Calculated properties

Calculations on MnGaSn (I4/mmm, no. 139) (spins alternating (110) planes) with DFT (PBEsol) yield an electronic density of states near the Fermi level (within about 0.4 eV) of 0.720 states/eV per atom, a largest single-site spin moment (m_max) of 2.066 μB and an energy difference ΔE with respect to the ferromagnetically initialised state of 54.44 meV per Mn atom. With LAK, we obtain for InSb (Cmcm, no. 63) an electronic density of states near the Fermi level (within about 0.4 eV) of 0.365 states/eV per atom. Calculations on SrAuIn (Pnma) with r2SCAN meta-GGA yield an electronic density of states near the Fermi level (within about 0.4 eV) of 0.464 states/eV per atom. Calculations on TiGa4 (Im-3m, no. 229) with TM yield an electronic density of states near the Fermi level (within about 0.4 eV) of 0.963 states/eV per atom.